Computed values

At the r2SCAN meta-GGA level, a Zn atom occupying an Ag lattice site (site 2 of 5) in Ag10LaSr (space group No. 47) (substitution level 1/20) shows a lattice constant a of 4.608 Å, a cell parameter along the b axis of 5.703 Å, a lattice parameter c of 9.704 Å, a mean distance between the dopant and its 8 nearest neighbours of 2.774 Å and a relative change in mean atomic volume of -0.786 %.
According to GAM, the (110) HgAg2GeSe2Te2 surface (space group No. 42) (15.3 Å slab) (remark: doubtful: it includes the strain energy of another functional's geometry) has a surface energy per unit area of 0.17 J/m².
At the DFT (PBEsol) level, a neutral Sn-on-U antisite in URhSn (space group P-62m) (27-atom cell) shows an average outward relaxation of the first-neighbor shell around the defect of 0.034 Å and a max. displacement of host atoms of 0.096 Å.
At the HSE06 hybrid DFT level, the (010) Sn2SrTe3 surface (space group No. 12) (13.7 Å slab) shows a computed minimum vertical band gap of 0.485 eV.
According to r2SCAN+D3(BJ)-ATM, the (010) Cu2SiS3 surface (space group No. 43) (11.0 Å slab) (remark: doubtful: the result may owe much to the strain of another method's geometry) has an electron affinity χ of 4.09 eV.
At the SevenNet-l3i5 (machine-learned potential) level, Zr2Ni2Li (space group P4/mbm) shows a bulk elastic modulus of 117 GPa.
According to PET-OMat-S (machine-learned potential), Cd2Ge2PBi2As (space group C2) has a bulk elastic modulus of 42 GPa.
At the HSE06 hybrid DFT level, a neutral C-site vacancy (site 1 of 2) in TaTiC (space group No. 160) (24-site supercell, all Δμ = 0 relative to the elemental phases) (remark: doubtful: it includes the strain energy of another functional's geometry) shows a formation energy of 2.80 eV.
At the r2SCAN meta-GGA level, a neutral Ga-site vacancy (next to 5 Ga) in Ga6CuSr (space group No. 123) (32 atoms per supercell) shows an average outward relaxation of the first-neighbor shell around the defect of -0.205 Å and a max. displacement of host atoms of 0.227 Å.
At the r2SCAN meta-GGA level, Y21Se12Cl2 (space group No. 1) (dopants close together) shows a minimum Cl–Cl separation of 3.819 Å.
At the DFT (PBEsol) level, a neutral Co vacancy in Rh2CoAl3 (space group P4/mmm) (24-atom cell) shows a DOS within ~0.4 eV of EF of 0.342 states/eV per atom, a spin polarisation in the vicinity of the Fermi level of -0.04 %, a net spin magnetic moment per cell of 0.674 μ_B and a maximum spin magnetic moment on a single atom of 0.230 μ_B.
At the r2SCAN meta-GGA level, Ir substituting for Zn in chalcopyrite ZnGeP2 (space group I-42d) (1 in 8) shows a lattice constant a of 5.465 Å, a lattice parameter c of 10.63 Å, a mean distance between the dopant and its 4 nearest neighbours of 2.258 Å and a relative change in mean atomic volume of -0.171 %.
According to HSE06 hybrid DFT, RuLa5Se4 (space group No. 87) has a DOS within ~0.2 eV of EF of 0.572 states/eV per atom.
According to DFT (PBEsol), the (11-20) ZnCd3S3Te surface (space group No. 156) (6.2 Å slab) has an electron affinity χ of 3.88 eV.
At the r2SCAN meta-GGA level, a Ge atom occupying an As lattice site (site 2 of 3) in In6As5Sb (space group No. 2) (substitution level 1/10) shows a substitution energy of 0.93 eV.
At the r2SCAN+SOC level, the (010) Ga2IrLa5 surface (space group No. 55) (18.1 Å slab) shows a work function of 2.70 eV.
According to r2SCAN+D3(BJ), a sheet of Ga2Se3 (space group C2/m) (2 layers) has an average nearest-neighbour interatomic distance of 2.399 Å, a thickness between the outermost atoms of 10.98 Å and an average spacing between adjacent layers of 6.718 Å.
According to GAM, a neutral Al antisite on the Cr site in Al2Cr2V3 (space group No. 166) (28-site supercell, all Δμ = 0 relative to the elemental phases) (remark: doubtful: it includes the strain energy of another functional's geometry) has a formation energy of 0.05 eV.
At the optPBE-vdW level, a Sn atom occupying a Ga lattice site (10-fold site) in Ga5Mo (space group No. 15) (substitution level 1/30) shows a DOS within ~0.4 eV of EF of 0.311 states/eV per atom.
At the rev-vdW-DF2 level, Na substituting for Zr (site 1 of 2) in Hf2Zr2NbN5 (space group C2) (1 in 6) shows a DOS within ~0.4 eV of EF of 0.279 states/eV per atom.
According to HSE06 hybrid DFT, a neutral Cu-site vacancy (next to 7 Al and 3 Cu) in Al7Cu5Zr (space group No. 5) (26-site supercell, all Δμ = 0 relative to the elemental phases) (remark: doubtful: it includes the strain energy of another functional's geometry) has a formation energy of 0.96 eV.
According to r2SCAN+D3(BJ)-ATM, Bi2RuLiO6 (space group No. 14) (remark: not the ground state) has a computed widest gap in the density of states around EF of 0.203 eV and a computed HOMO-LUMO gap of 0.203 eV.
At the SG4 level, In3Al2P3Sb2 (space group Cm) shows an average volume per atom of 26.6 Å³ per atom.
At the DFT-LDA level, a neutral Si antisite on the C site in Ti4SiC2Sb (space group No. 187) (32-site supercell, all Δμ = 0 relative to the elemental phases) (remark: doubtful: it includes the strain energy of another functional's geometry) shows a formation energy of 2.44 eV.